formula, case, functional, remark, result
As vacancy with added F near the Al2O3/In-terminated InAs(001) interface, "2.0 Å inside InAs from interface 1, the cation-terminated top InAs (001) surface capped by Al2O3", HSE06 hybrid DFT, one site in one model; includes a wider rearrangement of the stack; the defect moves or rebonds away from this site; its depth differs with its charge; not checked against measurements, "F binding energy at fixed charge state q = +2 (free-atom reference, positive = bound) 4.31 eV; binding energy relative to an isolated F atom (positive if bound) with the Fermi level at the valence band maximum of InAs 3.93 eV; F binding energy relative to the gas-phase atom (positive when bound, EF midway between the VBM and CBM of InAs) 4.05 eV"
regular Ge-Ge bond with an additional F atom near the interface of GeO2 on Ge(001) after nitridation of the GeO2, "1.1 Å deep in Ge, measured from interface 2", r2SCAN meta-GGA, one site in one model; its rebonding leaves an atom further out short of a bond; not checked against measurements, "F binding energy at fixed charge state q = +1 (free-atom reference, positive = bound) 4.88 eV"
"O vacancy with extra F near the Si(001)/SiO2 interface, model 2", "0.8 Å deep in Si, measured from interface 1", HISS, one site in one model; not checked against measurements, "F binding energy with respect to the isolated atom, Fermi energy at the valence-band edge of Si (positive if binding is favourable) 4.86 eV; Eb vs. free F atom (EF at Si midgap, positive if bound) 4.16 eV; binding energy relative to an isolated F atom with the Fermi level at the Si conduction band minimum (positive = bound) 4.24 eV"
V_N + F near the Al2SiO5/GaN(0001) interface, "distance from interface 1 1.5 Å, within GaN, (0001) Ga-face in contact with Al2SiO5", HISS, one site in one model; the defect moves or rebonds away from this site; not checked against measurements, "F binding energy at fixed charge state q = +1 (free-atom reference, positive = bound) 3.65 eV"
"nitrogen dangling bond with three Ga neighbours plus an added F atom, near the interface of an Al2O3 on GaN(0001) stack", "distance from interface 2 1.3 Å, within GaN, (000-1) N-face in contact with Al2O3", HSE06 hybrid DFT, "one site in one model; the site was built around H, so may be tight; a lower structure may be missing; the passivant doesn't stay bonded at the defect; the defect moves or rebonds away from this site; its depth differs with its charge; not checked against measurements", "fluorine binding energy referenced to the isolated atom in the n-type limit (Fermi energy at the CBM of GaN, positive if favorable) 3.72 eV"
N DB (two Si backbonds) + F near the Si3N4/Si(001) interface, 4.1 Å into the a-Si3N4 from interface 2, HISS, "one site in one model; the site was built around H, so may be tight; a lower structure may be missing; not checked against measurements", "F binding energy at fixed charge state q = 0 (free-atom reference, positive = bound) 1.68 eV; F binding energy with respect to the isolated atom, Fermi energy at the valence-band edge of Si (positive if binding is favourable) 1.56 eV; Eb vs. free F atom (EF at Si midgap, positive if bound) 0.85 eV; binding energy relative to an isolated F atom with the Fermi level at the Si conduction band minimum (positive = bound) 0.15 eV"
O vacancy with added F near the Al2O3/Ga-terminated GaAs(001) interface, "0.1 Å into the amorphous Al2O3 from interface 1, the upper cation-terminated (001) face of GaAs against Al2O3", HSE06 hybrid DFT, one site in one model; includes a wider rearrangement of the stack; not checked against measurements, "F binding energy at fixed charge state q = +1 (free-atom reference, positive = bound) 5.29 eV; F binding energy at fixed charge state q = 0 (free-atom reference, positive = bound) 4.42 eV"
a Se vacancy with added F near the interface of amorphous Al2O3 on monolayer WSe2, 1.6 Å into the monolayer WSe2 from interface 1, HISS, one site in one model; includes a wider rearrangement of the stack; not checked against measurements, "F binding energy at fixed charge state q = 0 (free-atom reference, positive = bound) 4.18 eV; F binding energy at fixed charge state q = -1 (free-atom reference, positive = bound) 5.42 eV; F binding energy at fixed charge state q = -2 (free-atom reference, positive = bound) 6.02 eV; binding energy (positive if bound) relative to a free F atom, Fermi level at the VBM of monolayer WSe2 4.89 eV; passivation energy relative to a free F atom (positive for binding), mid-gap Fermi level of monolayer WSe2 5.17 eV"